Q: What does r2SCAN+rVV10 give for hexagonal GaInSe2 (P63mc, #186)?
A: The enthalpy of formation is -0.6 eV per atom.

Q: What does r2SCAN+rVV10 give for rhombohedral Bi2Pt2SrZr (R3m, #160) (remark: doubtful: it includes the strain energy of another functional's geometry)?
A: The enthalpy of formation is -0.9 eV per atom.

Q: What does PBE give for orthorhombic In2STe (Fmmm, #69)?
A: The enthalpy of formation is -0.3 eV per atom.

Task: estimate the PBE result for orthorhombic AuCoSn8 (C222, #21) (remark: doubtful: it includes the strain energy of another functional's geometry).
Answer: enthalpy of formation 0.0 eV per atom